Calculated properties

Pt3Rh3Ti2 (Pmmm); r²SCAN; ρλ along the worst axis: 13.2 ×10⁻¹⁶ Ω m²